When the reaction O-H* + O-GaEt2* → (O)2GaEt* + C2H6 (later ligand exchange; following O-H* + GaEt3 → O-GaEt2* + C2H6; the grafted Ga is bonded to two O of the surface) on OH-covered a-InGaZnO4 with 6.9 OH nm⁻² (surface cell area 1.16 nm²) is calculated with transition-state theory on r²SCAN+rVV10 (remark: this method missed its lab check on barriers; a higher saddle may lie on the way; a lower path may exist; one patch of a glass that a learned potential made), the log10 of the rate constant of crossing the barrier in s⁻¹ (100 °C) is -8.9, the log10 of the rate constant of crossing the barrier in s⁻¹ (200 °C) is -4.5, the log10 of the rate constant of crossing the barrier in s⁻¹ (300 °C) is -1.6 and the log10 of the rate constant of crossing the barrier in s⁻¹ (400 °C) is 0.4.
When Pd migration by the vacancy mechanism in Pt in Fm-3m (path: the lowest for long-range travel, on Pt's site, paired with a vacancy of Pt) is calculated with PBEsol (remark: a rival form or path lies close; this method missed its lab check), the migration barrier at a hydrostatic volume change of -1.5% is 1.436 eV, the migration barrier at a hydrostatic volume change of +1.5% is 1.289 eV, the migration barrier at -2% biaxial strain in the (111) plane in the most favourable orientation is 1.337 eV, the migration barrier at +2% biaxial strain in the (111) plane in the most favourable orientation is 1.236 eV, the migration barrier at -1% strain under uniaxial stress along [100] in the most favourable orientation is 1.313 eV and the migration barrier at +1% strain under uniaxial stress along [100] in the most favourable orientation is 1.256 eV.
When C on Ge's site next to P on Ge's site in diamond-cubic Ge in Fd-3m (net spin 1 μB at charge 0 and 0 μB at charge -1) is calculated with HISS (remark: the pair isn't bound at some charges; from an extrapolated curve; such barriers missed their lab check, and real ones can be far lower), the classical capture barrier from the configuration-coordinate curves (hole capture at charge -1) is 1.23 eV.
When an H atom (of a hydroxyl; nearest O at 1.016 and 1.54 Å; its O has Ga at 1.81 Å (which has 4 O), Ga at 1.90 Å (4 O)) at interstitial H (charge -1; as a hydroxyl; nearest metals Ga at 2.4 Å, Ga at 2.6 Å, Ga at 2.6 Å, In at 2.7 Å and In at 3.4 Å) in a-In-Ga-O (cation ratio In:Ga = 1:1) is calculated with r2SCAN (remark: such values missed their lab check, which had only other elements; a learned potential made the glass; metals trap two of the electrons, and in HSE06 such forms are almost never as stable as charge +1), the quadrupole coupling C_Q of ²H is 0.155 MHz and the field-gradient asymmetry η is 0.17.
When an O vacancy with added NH near the interface of monoclinic HfO2(001) on amorphous SiO2 (0.2 Å into the monoclinic HfO2 from interface 1) is calculated with TASK (remark: one site in one model; shallow levels aren't counted), the stable charge with the Fermi level at the VBM of monoclinic HfO2 is 2 e and the stable charge with the Fermi level at the CBM of monoclinic HfO2 is 0.00 e.
When the etch step (*O)2Si(OH)2 + H2O(g) + H2O(g) → (*O)Si(OH)3 + *OH + H2O(g) (H2O breaking the Si-O back bond, with a second H2O as the proton's relay; once the site has reacted with 1 H2O) on amorphous Si2N2O with 1.7 NH2, 3.4 OH and 3.4 NH per nm² (at the Si that starts bonded to O at 1.61, O at 1.62, O at 1.64 and O at 1.65 Å, whose 1.65 Å bond breaks, 1.18 nm² cell) is calculated with rev-vdW-DF2//r²SCAN+rVV10 (remark: not checked against measurements; its edge-sharing tetrahedra may be unusually reactive; one patch of a glass that a learned potential made; one site of one small amorphous model; the reference surface relaxed to a lower form; the surface is metastable, as it has a lower form), the reaction energy (from the separated reactants to the separated products) is -0.75 eV and the reaction energy (from the separated reactants to the adsorbed products, before desorption) is -1.18 eV.
When an O atom (bonded to 2 In and 2 Zn at 1.91 to 2.46 Å) in a-In-Zn-O (cation ratio In:Zn = 1:2) (no defects, quench #4) is calculated with r²SCAN with semicore states (remark: such values missed their lab check; a learned potential made the glass), the quadrupole coupling C_Q of ¹⁷O is 3.81 MHz.
When interstitial O in amorphous Ga-Zn oxide (Ga:Zn = 5:1) (mean over 4 sites with 3 Ga around the defect's anion, Fermi level at the conduction band minimum, against ½O2) is calculated with HSE06 (remark: a learned potential made the glass; not checked against measurements, and a related check on crystals missed), the formation energy (charge -2) is -2.21 eV.